First-principles data

Calculations on H2 adsorbed on a full inhibitor layer of benzenethiol (bound by PhSH + NH2* → C6H5S* + NH3; 3.4 per nm²) on a-Si3N4 with 4.3 NH2/nm² and 4.3 NH/nm² (1.16 nm² supercell) with rev-vdW-DF2//r²SCAN+rVV10 (remark: r2SCAN+rVV10 missed its lab check on layers' densities and losses; one patch of a glass that a learned potential made; the slab has a lower form) yield a molecular adsorption energy (negative if bound) of -0.07 eV.
Calculations on Ru(0001) with adsorbed CCCC with RPBE//rev-vdW-DF2 (remark: the same calculation in rev-vdW-DF2 missed its lab check) yield a formation energy (against CH4(g) and H2(g)) of 7.39 eV.